Calculated properties

ordered Bi2Se0.5S0.5 in P-3m1, neutral Bi vacancy (VBi) (next to 3 Bi and 3 S), 36-atom cell by vdW-DF2 => DOS near E_F (about ±0.4 eV) 0.414 states/eV per atom
AlB2As2P in P3m1 by DFT-PBEsol => DOS near E_F (about ±0.4 eV) 0.118 states/eV per atom
Sn3SbAs2 in Immm by DFT-r2SCAN => DOS near E_F (about ±0.4 eV) 0.404 states/eV per atom
TiNbCN in R3m, Zr substitutional on Ti (ZrTi), 1 in 7 by DFT-r2SCAN => DOS near E_F (about ±0.4 eV) 0.320 states/eV per atom